Computed values

Within r²SCAN+U, Sr5Mn3As2F10 in Cm is found to have a formation energy from the elements of -3.23 eV/atom.